| compound | case | method | remark | result |
|---|---|---|---|---|
| Th diffusion along the coincidence interface of Ir(111) with Al-terminated α-Al2O3(0001) | matched at 3:1 surface cells, rotated by 30°, Al2O3 strained by -1.1% and -1.1% | r2SCAN | this method missed its lab check; an idealized interface; the cell's two interfaces act on each other across the thin layer | activation energy for diffusion along [-101] (including any defect formation energy) 2.87 eV; activation energy for diffusion along [1-21] (including any defect formation energy) 2.87 eV; change in diffusion activation energy from bulk to boundary (direction of lowest activation energy) -0.13 eV; activation energy in the easiest direction minus the bulk value, plus the segregation energy -3.45 eV |
| GaP(001) 2×2 surface under H coverage | reaction Ga(CH3)3(g) + H* → Ga(CH3)2* + CH4(g) (exchange with a surface group; the molecule's C atom bonds to the surface group's H atom, and the rest of the molecule stays on the surface) at a surface P atom, one H on each dimer, 1.18 nm² cell | r2SCAN+rVV10 | not checked against measurements | transition-state energy relative to the adsorbed state 0.92 eV; apparent barrier referenced to separated reactants 0.02 eV; energetic span δE, max(Ej − Ei) with state j after state i, desorption included 0.92 eV |